When *CH$_3$OH → *CH$_2$OH + *H on CH$_2$CHCH$_2$*-precovered Mo(321), 2.7 CH$_2$CHCH$_2$* nm⁻² (1.11 nm² cell) is calculated with RPBE//rev-vdW-DF2 (remark: the layer rearranges into a higher form than its reference, and a lower one may exist; the reactant is unbound in this method, so this means little), the transition-state energy relative to the adsorbed reactant is 1.02 eV.

When the reaction Ru(acac)2(CO)2* → Ru(acac)2(CO)* + CO* on Ru(10-15) precovered with 4.1 CH3 per nm² (1.69 nm² cell, acac: acetylacetonate) is calculated with RPBE//rev-vdW-DF2 (remark: the reactant is unbound in this method, so this means little), the transition-state energy relative to the adsorbed reactant is 0.02 eV.

When the reaction HCOOH* → HCO* + OH* on Rh(111) precovered with 2.5 Me-amd per nm² (1.57 nm² cell, Me-amd: N,N'-dimethylacetamidinate) is calculated with optB88-vdW//rev-vdW-DF2 (remark: the same calculation in rev-vdW-DF2 missed its lab check on clean surfaces' barriers; the barrier may be too high, as the path starts above the reactants' lowest state), the transition-state energy relative to the adsorbed reactant is 0.55 eV and the reverse barrier height, E$_b$,rev, from products at infinite separation on the surface is 0.58 eV.

When *CHCCCHO → *CHCCCO + *H over Ir(100) is calculated with RPBE//rev-vdW-DF2, the transition-state energy relative to the adsorbed reactant is 0.38 eV.

We ran r2SCAN+rVV10//rev-vdW-DF2 on the reaction AlH3F* → AlH2F* + H* on Al-terminated D023-ZrAl3(110) (remark: the same calculation in rev-vdW-DF2 missed its lab check; the saddle is mainly another motion than the bond's breaking) and found that its transition-state energy relative to the adsorbed reactant is 0.07 eV.

When Al(CH$_3$)$_2$Cl* dissociation to Al(CH$_3$)$_2$* + Cl* on the (100) face of Al-terminated RuAl carrying 6.5 CH$_3$ per nm² (1.07 nm² cell) is calculated with optB88-vdW//rev-vdW-DF2 (remark: the same calculation in rev-vdW-DF2 missed its lab check on clean surfaces' barriers; an adsorbed state may be short-lived; the saddle has no imaginary mode on a rigid slab; the layer rearranges into a higher form than its reference, and a lower one may exist), the transition-state energy relative to the adsorbed reactant is 1.21 eV.

We ran r2SCAN+rVV10//rev-vdW-DF2 on the reaction Al(CH2CHCH2)(C2H5)2* → Al(CH2CHCH2)(C2H5)* + C2H5* on Al-terminated NiAl(100) (remark: the same calculation in rev-vdW-DF2 missed its lab check) and found that its transition-state energy relative to the adsorbed reactant is 0.56 eV and its E$_a$,app (from the gas-phase reactant) is -2.36 eV.

We ran RPBE//rev-vdW-DF2 on the reaction Al(CH3)2Cl2* → Al(CH3)Cl2* + CH3* on Al/Cu-terminated η2-CuAl(001) (axes b < c < a) and found that its transition-state energy relative to the adsorbed reactant is 0.65 eV.

When the reaction SiHI* → SiH* + I* on Co/Si-terminated CoSi2(110) is calculated with optB88-vdW//rev-vdW-DF2 (remark: the same calculation in rev-vdW-DF2 missed its lab check), the transition-state energy relative to the adsorbed reactant is 0.15 eV.